Computed values

Q: What does harmonic transition-state theory on rev-vdW-DF2 give for the elementary step CO₂* → CO* + O* on CO-precovered Mo(321) (9.0 CO/nm²) (supercell area of 1.11 nm²) (remark: this method missed its lab check on clean surfaces' barriers; the layer has a lower arrangement that the search missed; the barrier may be far too high, as the path may not begin at the reactant's lowest pose; the layer rearranges into a higher form than its reference, and a lower one may exist; the search may have missed a lower arrangement of the layer; any barrier to entering the layer is left out)?
A: The log10 of the unblocked reaction probability per gas-surface encounter at 300 °C (no blocking by the layer) is -0.1.

Q: What does harmonic transition-state theory on r²SCAN+rVV10//rev-vdW-DF2 give for RhF₆* scission to RhF₅* + F* on Si-terminated RhSi (011) (MnP structure type, axis convention b < a < c) precovered by 7.6 Cl nm⁻² (supercell area of 1.58 nm²) (remark: the same calculation in rev-vdW-DF2 missed its lab check on clean surfaces' barriers; the layer rearranges into a higher form than its reference, and a lower one may exist; any barrier to entering the layer is left out; may be too fast, as any rise to the separated fragments isn't counted)?
A: The log10 of the unblocked reaction probability per gas-surface encounter at 300 °C (no blocking by the layer) is 0.0.

Task: estimate the harmonic transition-state theory on RPBE//rev-vdW-DF2 result for the surface reaction CH₃CH(CH₃)OH* → CH₃C(CH₃)OH* + H* on the (111) face of iridium at an initial methylcyclopentadienyl (MeCp) coverage of 1.9 nm⁻² (supercell area of 1.61 nm²) (remark: any barrier to entering the layer is left out; may be too fast, as any rise to the separated fragments isn't counted).
Answer: log10 of the unblocked reaction probability per gas-surface encounter at 300 °C (no blocking by the layer) -15.1

Q: What does harmonic transition-state theory on RPBE//rev-vdW-DF2 give for dissociation of adsorbed SiH₃N(CH₃)₂ into SiH₂N(CH₃)₂* and H* on Si-terminated NiSi₂(111) bearing 3.5 N(CH₃)₂ per nm² (supercell area of 1.15 nm²) (remark: may be too fast, as any rise to the separated fragments isn't counted)?
A: The log10 of the unblocked reaction probability per gas-surface encounter at 300 °C (no blocking by the layer) is -21.1.

Q: What does harmonic transition-state theory on r²SCAN+rVV10//rev-vdW-DF2 give for dissociation of adsorbed SiH₂I₂ into SiH₂I* and I* on Si-terminated TaSi₂(101̄2) bearing 3.9 N(CH₃)₂ per nm² (supercell area of 1.53 nm²) (remark: the same calculation in rev-vdW-DF2 missed its lab check on clean surfaces' barriers; the layer rearranges into a higher form than its reference, and a lower one may exist; any barrier to entering the layer is left out; only an estimate, as no saddle converged)?
A: The log10 of the unblocked reaction probability per gas-surface encounter at 300 °C (no blocking by the layer) is -8.1.

Q: What does harmonic transition-state theory on RPBE//rev-vdW-DF2 give for the decomposition of HCOOH* to COOH* + H* over Ru(0001) in the presence of coadsorbed cyclopentadienyl (Cp) at 1.9 nm⁻² (supercell area of 1.59 nm²) (remark: any barrier to entering the layer is left out)?
A: The log10 of the unblocked reaction probability per gas-surface encounter at 300 °C (no blocking by the layer) is -9.1.

Q: What does harmonic transition-state theory on RPBE//rev-vdW-DF2 give for the reaction Rh(acac)(cod)* → Rh(CH3C(O)CHC(CH2)O)(cod)* + H* on Rh(111) precovered with 7.6 O per nm² (1.57 nm² cell, acac: acetylacetonate, cod: 1,5-cyclooctadiene) (remark: the layer has a lower arrangement that the search missed; the layer rearranges into a higher form than its reference, and a lower one may exist; the search may have missed a lower arrangement of the layer; any barrier to entering the layer is left out; may be too fast, as any rise to the separated fragments isn't counted)?
A: The log10 of the unblocked reaction probability per gas-surface encounter at 300 °C (no blocking by the layer) is -32.2.

Task: estimate the harmonic transition-state theory on optB88-vdW//rev-vdW-DF2 result for the reaction SiH₃N(CH₃)₂* → N(CH₃)₂* + SiH₃* on Si-terminated tetragonal WSi₂(112) precovered with 9.6 CO per nm² (supercell area of 1.24 nm²) (remark: the same calculation in rev-vdW-DF2 missed its lab check on clean surfaces' barriers; the layer has a lower arrangement that the search missed; the surface itself rearranges; counts from the reactant's rearranged layer; the top may be too high, as its layer is in a higher form than the reactant's; the search may have missed a lower arrangement of the layer; may include a further rebuilding of the surface; the layer is metastable; may be too fast, as any rise to the separated fragments isn't counted).
Answer: log10 of the unblocked reaction probability per gas-surface encounter at 300 °C (no blocking by the layer) -11.3